DFT results

Crystal, Symmetry, Functional, Result
copper zinc technetium oxide (Cu2ZnTcO6), P-1, r2SCAN, mass per unit volume 5.69 g/cm3; energy relative to competing phases 133 meV per atom; atomisation energy per atom 4.38 eV per atom; total density of states (TDOS) at EF 0.19 per eV per atom
KSbF6, Ia-3, r2SCAN, ε∞ (r2SCAN) 1.91
nickel germanide (Ni3Ge), Fm-3m, r2SCAN, mass per unit volume 9.32 g/cm3; energy relative to competing phases 77 meV per atom; atomisation energy per atom 4.63 eV per atom; total density of states (TDOS) at EF 0.66 per eV per atom
manganese platinum arsenide (MnPt5As), P4/mmm, r2SCAN, mass per unit volume 16.59 g/cm3; energy relative to competing phases -6 meV per atom; atomisation energy per atom 5.36 eV per atom; total density of states (TDOS) at EF 0.40 per eV per atom
cerium nickel silicide (CeNiSi2), Cmcm, r2SCAN, maximum on-site magnetic moment 0.72 μ_B; magnetic polarization J 0.00 T; magnitude of the spin polarisation of the Fermi-level density of states 0.0 %; E(lowest non-FM order) − E(FM) -20 meV per magnetic atom
neodymium aluminum hydride (NdAlH6), R-3m, r2SCAN, V/N 9.2 Å³/atom
cesium niobium vanadium selenide (Cs2NbVSe6), Cm, r2SCAN, V/N 30.6 Å³/atom
potassium manganese phosphide (KMn2P2), I4/mmm, r2SCAN+rVV10, elastic shear modulus 28 GPa; Young's modulus (Y) 66 GPa